Calculated properties

Task: estimate the PBEsol result for the band of the torsion of OH bonded to Si (one mode per cell) at the reacting site before the step Hf-O-H* + HfCl4 → Hf-O-HfCl3* + HCl (earlier: HfCl4 binds at O-H and loses Cl as HCl, then H2O replaces the grafted group's Cl with OH, releasing HCl (three times)) on hydroxylated α-cristobalite SiO2(101) (single silanols, 4.9 OH/nm²) (1.6 nm² per periodic cell) (remark: not checked against measurements; rough, from few k-points).
Answer: infrared intensity (per cell, summed over both in-plane directions) 130 km/mol

Q: What does rev-vdW-DF2 give for the band of the Si-Si stretch of SiH3 bonded to Si (mixed with the motion of the slab's own bonds; one mode per cell) at the reacting site after the step SiH3Cl(g) → SiH3* + Cl* (at the two atoms of one dimer (bare Si and bare Si)) on otherwise H-covered Si(001)-2×1 (2.4 nm² cell) (remark: not checked against measurements; the product may have lower forms)?
A: The infrared intensity (per cell, field normal to the surface) is 0.0 km/mol.

Q: What does r2SCAN+rVV10 give for the band of the symmetric C-H stretch of CH3 bonded to Si (3 modes per cell) at the reacting site after the step N-H* + SiMe3(NMe2) → N-SiMe3* + HNMe2 on amorphous Si3N4 at surface coverages of 4.3 nm⁻² for NH2 and 4.3 nm⁻² for NH (1.2 nm² per periodic cell) (remark: not checked against measurements; one small patch, and a learned potential made the glass; the product may have lower forms)?
A: The infrared intensity (per cell, field normal to the surface) is 4.7 km/mol.

Q: What does PBEsol give for the band of the O-H stretch of weakly hydrogen-bonded OH bonded to Ga (one mode per cell) at the reacting site before the step O-H* + SiMe3(NMe2) → O-SiMe3* + HNMe2 on a-InGaZnO4 (6.9 OH/nm²) (1.2 nm² per periodic cell) (remark: not checked against measurements; one small patch, and a learned potential made the glass)?
A: The infrared intensity (per cell, field normal to the surface) is 0.0 km/mol.

Task: estimate the r2SCAN+rVV10 result for the band of the bend of GeH bonded to three Ge (16 modes per cell) on Ge(100)-(2×1):H with one H bonded to each Ge of every dimer (1.3 nm² per periodic cell) (remark: not checked against measurements).
Answer: infrared intensity (per cell, field normal to the surface) 2.3 km/mol

Q: What does PBEsol give for the band of the Hf-O stretch of OH bonded to Hf (mixed with the bend of OH bonded to Hf; 2 modes per cell) at the reacting site before the step O-H* + MoO2Cl2 → O-MoO2Cl* + HCl on amorphous HfO2 with 6.7 OH per nm² (1.2 nm² cell) (remark: not checked against measurements; one small patch, and a learned potential made the glass)?
A: The infrared intensity (per cell, field normal to the surface) is 59 km/mol.